GaN, B(Ga)–F(N), charge +1, spin 1/2, about C1 symmetry, nucleus: Ga with 3 N at 1.91 to 1.92 Å and 1 F at 1.97 Å, 3.33 Å from the atom with the most spin
functional: PBEsol on HSE06 geometries
remark: this charge is never the stable one; the isotropic part lacks core polarization
Fermi contact term for ⁶⁹Ga: 124 MHz
dipolar hyperfine coupling T(⁶⁹Ga) (A∥ = A_iso + 2T): 9.01 MHz